Simulation summary

With r2SCAN shifted to the HSE06 gap, we obtain for orthorhombic Ca<sub>2</sub>CeO<sub>4</sub> [Pbam, No. 55] an onset of direct absorption at 1 per μm of 4.20 eV, a computed onset above band gap of 0.07 eV, an onset of direct absorption at 10 per μm of 4.94 eV, a direct absorption at 589 nm of 0.00 per μm and an efficiency of an ideal solar cell 0.5 μm thick by direct absorption of 0.0 %. With r2SCAN+rVV10 shifted to the HSE06 gap, we obtain for hexagonal GdHBr<sub>2</sub> [P6<sub>3</sub>/mmc, No. 194] an onset of direct absorption at 1 per μm of 4.72 eV, a computed onset above band gap of 0.12 eV, an onset of direct absorption at 10 per μm of 5.34 eV, a direct absorption at 589 nm of 0.00 per μm and an efficiency of an ideal solar cell 0.5 μm thick by direct absorption of 0.0 %. Calculations on monoclinic Sr<sub>2</sub>P<sub>2</sub>S<sub>6</sub> [P2<sub>1</sub>/c, No. 14] with r2SCAN shifted to the HSE06 gap yield an onset of direct absorption at 1 per μm of 4.45 eV, a computed onset above band gap of 0.17 eV, an onset of direct absorption at 10 per μm of 4.64 eV, a direct absorption at 589 nm of 0.00 per μm and an efficiency of an ideal solar cell 0.5 μm thick by direct absorption of 0.0 %. Calculations on monoclinic K<sub>3</sub>Tl<sub>2</sub>GaBr<sub>6</sub> [C2/m, No. 12] with r2SCAN+rVV10 shifted to the HSE06 gap yield an onset of direct absorption at 1 per μm of 4.10 eV, a computed onset above band gap of 0.16 eV, an onset of direct absorption at 10 per μm of 4.72 eV, a direct absorption at 589 nm of 0.00 per μm and an efficiency of an ideal solar cell 0.5 μm thick by direct absorption of 0.0 %. With r2SCAN shifted to the HSE06 gap, we obtain for RbPH2 [C2/c] an onset of direct absorption at 1 per μm of 2.99 eV, a computed onset above band gap of 0.03 eV, an onset of direct absorption at 10 per μm of 3.92 eV, a direct absorption at 589 nm of 0.00 per μm and an efficiency of an ideal solar cell 0.5 μm thick by direct absorption of 4.4 %. Calculations on YPaGe2O8 [I-4m2] with r2SCAN shifted to the HSE06 gap with spin–orbit coupling yield an onset of direct absorption at 1 per μm of 4.72 eV, a computed onset above band gap of 0.04 eV, an onset of direct absorption at 10 per μm of 4.88 eV, a direct absorption at 589 nm of 0.00 per μm and an efficiency of an ideal solar cell 0.5 μm thick by direct absorption of 0.0 %. With r2SCAN+rVV10 shifted to the HSE06 gap, we obtain for monoclinic C<sub>14</sub>H<sub>18</sub>N<sub>4</sub> [Pc, No. 7] an onset of direct absorption at 1 per μm of 3.67 eV, a computed onset above band gap of 0.05 eV, an onset of direct absorption at 10 per μm of 3.70 eV, a direct absorption at 589 nm of 0.00 per μm and an efficiency of an ideal solar cell 0.5 μm thick by direct absorption of 0.6 %. With r2SCAN+U+rVV10 shifted to the HSE06 gap, we obtain for trigonal Rb<sub>3</sub>Fe<sub>2</sub>Cl<sub>9</sub> [P-3m1, No. 164] an onset of direct absorption at 1 per μm of 3.02 eV, a computed onset above band gap of 0.01 eV, an onset of direct absorption at 10 per μm of 3.32 eV, a direct absorption at 589 nm of 0.00 per μm and an efficiency of an ideal solar cell 0.5 μm thick by direct absorption of 4.4 %. Calculations on tetragonal LaY(AsO<sub>4</sub>)<sub>2</sub> [I-4, No. 82] with r2SCAN shifted to the HSE06 gap yield an onset of direct absorption at 1 per μm of 6.17 eV, a computed onset above band gap of 0.05 eV, an onset of direct absorption at 10 per μm of 6.62 eV, a direct absorption at 589 nm of 0.00 per μm and an efficiency of an ideal solar cell 0.5 μm thick by direct absorption of 0.0 %. Calculations on orthorhombic FrYCdS<sub>3</sub> [Cmcm, No. 63] with r2SCAN+rVV10 shifted to the HSE06 gap yield an onset of direct absorption at 1 per μm of 3.72 eV, a computed onset above band gap of 0.05 eV, an onset of direct absorption at 10 per μm of 4.17 eV, a direct absorption at 589 nm of 0.00 per μm and an efficiency of an ideal solar cell 0.5 μm thick by direct absorption of 0.5 %. With r2SCAN shifted to the HSE06 gap, we obtain for rhombohedral Ra<sub>2</sub>BiNbO<sub>6</sub> [R-3, No. 148] an onset of direct absorption at 1 per μm of 3.47 eV, a computed onset above band gap of 0.12 eV, an onset of direct absorption at 10 per μm of 4.84 eV, a direct absorption at 589 nm of 0.00 per μm and an efficiency of an ideal solar cell 0.5 μm thick by direct absorption of 1.5 %. Calculations on orthorhombic CsBrF<sub>2</sub> [Pnma, No. 62] with r2SCAN shifted to the HSE06 gap yield an onset of direct absorption at 1 per μm of 5.29 eV, a computed onset above band gap of 0.15 eV, an onset of direct absorption at 10 per μm of 7.19 eV, a direct absorption at 589 nm of 0.00 per μm and an efficiency of an ideal solar cell 0.5 μm thick by direct absorption of 0.0 %.